Calculated properties

Q: What does DFT-PBEsol give for a (101)-oriented film of Co2B (approx. thickness 8 Å, C instead of the outermost B)?
A: The net magnetization is 0.65 μB per atom.